Crystal; Space group; System; Method; Remark; Result
CuVO3F; P-1; at 300 K; r²SCAN; -; "lattice contribution to the thermal conductivity parallel to a 6.5 W/(m·K); lattice thermal conductivity along the b axis 5.0 W/(m·K); κ_lat (c axis) 7.1 W/(m·K)"
BaSrPdF6; Aea2; at 300 K; r²SCAN; -; "lattice contribution to the thermal conductivity parallel to a 1.3 W/(m·K); lattice thermal conductivity along the b axis 1.4 W/(m·K); κ_lat (c axis) 1.2 W/(m·K)"
orthorhombic MgGaON; Pca21; at 600 kelvin; r²SCAN; -; "phononic part of the thermal conductivity 23 W/(m·K); isotopically pure lattice thermal conductivity 24 W/(m·K); lattice thermal conductivity κL for 100 nm grains 14 W/(m·K); lattice heat diffusivity 7.3 mm²/s; volumetric specific heat at constant volume 3.22 MJ/(m³ K); heat-capacity-weighted relative anharmonic linewidth (% of phonon frequency) 1.1"
Li3Gd(BO3)2; P21/c; at 300 K; r²SCAN; -; "phononic part of the thermal conductivity 3.2 W/(m·K); isotopically pure lattice thermal conductivity 3.2 W/(m·K); lattice thermal conductivity κL for 100 nm grains 2.3 W/(m·K); lattice heat diffusivity 1.3 mm²/s; volumetric specific heat at constant volume 2.56 MJ/(m³ K); heat-capacity-weighted relative anharmonic linewidth (% of phonon frequency) 2.4"
chalcopyrite InGaP2; I-42d; at 600 kelvin; r²SCAN; -; "phononic part of the thermal conductivity 16 W/(m·K); isotopically pure lattice thermal conductivity 17 W/(m·K); lattice thermal conductivity κL for 100 nm grains 6.6 W/(m·K); lattice heat diffusivity 9.4 mm²/s; volumetric specific heat at constant volume 1.76 MJ/(m³ K); heat-capacity-weighted relative anharmonic linewidth (% of phonon frequency) 0.74"
monoclinic AgMg2InSe4; Cm; at 300 kelvin; r2SCAN+rVV10; -; "phononic part of the thermal conductivity 1.1 W/(m·K); isotopically pure lattice thermal conductivity 1.1 W/(m·K); lattice thermal conductivity κL for 100 nm grains 0.91 W/(m·K); lattice heat diffusivity 0.73 mm²/s; volumetric specific heat at constant volume 1.46 MJ/(m³ K); heat-capacity-weighted relative anharmonic linewidth (% of phonon frequency) 4.9"
zircon-type LuPO4; I41/amd; at 600 K; r²SCAN; -; "phononic part of the thermal conductivity 7.5 W/(m·K); isotopically pure lattice thermal conductivity 7.5 W/(m·K); lattice thermal conductivity κL for 100 nm grains 5.2 W/(m·K); lattice heat diffusivity 2.4 mm²/s; volumetric specific heat at constant volume 3.13 MJ/(m³ K); heat-capacity-weighted relative anharmonic linewidth (% of phonon frequency) 2.2"
rhombohedral Co2FeGeO6; R3; at 300 kelvin; r2SCAN+U; -; "phononic part of the thermal conductivity 16 W/(m·K); isotopically pure lattice thermal conductivity 16 W/(m·K); lattice thermal conductivity κL for 100 nm grains 8.5 W/(m·K); lattice heat diffusivity 5.0 mm²/s; volumetric specific heat at constant volume 3.14 MJ/(m³ K); heat-capacity-weighted relative anharmonic linewidth (% of phonon frequency) 1.2"
monoclinic CaIn2SnTe4; P2/m; at 300 kelvin; r2SCAN+rVV10; "metallic, and in good metals electrons carry most of the heat; the lattice part leaves out scattering by electrons, so may be too high"; "phononic part of the thermal conductivity 1.4 W/(m·K); isotopically pure lattice thermal conductivity 1.4 W/(m·K); lattice thermal conductivity κL for 100 nm grains 1.3 W/(m·K); lattice heat diffusivity 1.1 mm²/s; volumetric specific heat at constant volume 1.31 MJ/(m³ K); heat-capacity-weighted relative anharmonic linewidth (% of phonon frequency) 4.1"
rhombohedral La2MgRuO6; R-3; at 300 kelvin; r²SCAN; -; "lattice contribution to the thermal conductivity parallel to a 2.6 W/(m·K); lattice thermal conductivity along the b axis 2.6 W/(m·K); κ_lat (c axis) 3.0 W/(m·K)"
orthorhombic WOF3; P212121; at 600 kelvin; r2SCAN+U; -; "lattice contribution to the thermal conductivity parallel to a 1.0 W/(m·K); lattice thermal conductivity along the b axis 1.9 W/(m·K); κ_lat (c axis) 1.3 W/(m·K)"
orthorhombic SmAlO3; -; at 600 kelvin; r²SCAN; -; "lattice contribution to the thermal conductivity parallel to a 4.6 W/(m·K); lattice thermal conductivity along the b axis 4.2 W/(m·K); κ_lat (c axis) 5.0 W/(m·K)"
monoclinic AuS; C2/m; at 600 kelvin; r2SCAN+rVV10; -; "lattice contribution to the thermal conductivity parallel to a 1.2 W/(m·K); lattice thermal conductivity along the b axis 12 W/(m·K); κ_lat (c axis) 4.6 W/(m·K)"
wadsleyite (Mg2SiO4); -; at 600 kelvin; r²SCAN; -; "phononic part of the thermal conductivity 9.7 W/(m·K); isotopically pure lattice thermal conductivity 9.7 W/(m·K); lattice thermal conductivity κL for 100 nm grains 7.1 W/(m·K); lattice heat diffusivity 2.5 mm²/s; volumetric specific heat at constant volume 3.81 MJ/(m³ K); heat-capacity-weighted relative anharmonic linewidth (% of phonon frequency) 1.9"
orthorhombic Sr5Ga2N4; Cmce; at 300 kelvin; r²SCAN; -; "phononic part of the thermal conductivity 2.6 W/(m·K); isotopically pure lattice thermal conductivity 2.6 W/(m·K); lattice thermal conductivity κL for 100 nm grains 1.8 W/(m·K); lattice heat diffusivity 1.5 mm²/s; volumetric specific heat at constant volume 1.75 MJ/(m³ K); heat-capacity-weighted relative anharmonic linewidth (% of phonon frequency) 2.1"
CdAlAsSe; R3m; at 600 K; r2SCAN+rVV10; -; "lattice contribution to the thermal conductivity parallel to a 5.3 W/(m·K); lattice thermal conductivity along the b axis 5.3 W/(m·K); κ_lat (c axis) 3.8 W/(m·K)"